Q: What does ωB97X-D3(BJ) give for the vapor-phase ligand metathesis of RuCl4 with Al(C2H5)3 giving Ru(C2H5)Cl3 and Al(C2H5)2Cl (remark: a ground state's spin is unsure)?
A: The new Ru–C bond length in the first product is 1.98 Å, the Mayer bond order (MBO) of the newly formed Ru–C bond in the first product is 1.07 and the Hirshfeld charge of Ru in the first product is 0.50 e.

Q: What does ωB97X-D3(BJ) give for the transition state of the gas-phase reaction Ru(EtCp)(dmpd) + Si(NH2)4 → Ru(dmpd)(NH2) + Si(NH2)3(cyclo[C(CH2CH3)CHCHCHCH]) (singlet path, step 1 of 2; second reactant: a molecular model of an amino group; surface modeled: silicon nitride; dmpd: 2,4-dimethylpentadienyl) (remark: another of the model's groups binds in the highest saddle, which may lie too low)?
A: The ruthenium–carbon distance for the bond that the reaction cleaves is 2.20 Å, the Mayer bond order for the ruthenium–carbon bond that undergoes cleavage in the reaction is 1.09, the silicon–nitrogen distance for the bond that the reaction cleaves is 1.90 Å, the Mayer bond order for the silicon–nitrogen bond that undergoes cleavage in the reaction is 0.82, the separation of the ruthenium and nitrogen atoms between which the reaction forms a bond is 2.11 Å and the Mayer bond order (MBO) of the Ru–N bond created during the reaction is 0.54.

Task: estimate the ωB97X-D3(BJ) result for the transition state of the gas-phase protolysis Ru(MeCp)2 + HI → Ru(MeCp)I + MeCpH (singlet path; MeCpH: 1-methylcyclopentadiene).
Answer: d(Ru–C) of the breaking bond 2.19 Å, MBO(Ru–C) for the breaking bond 2.04, d(H–I) of the breaking bond 2.56 Å, MBO(H–I) for the breaking bond 0.13, Ru···I separation in the nascent bond 3.68 Å and Mayer bond order of the developing ruthenium–iodine bond 0.19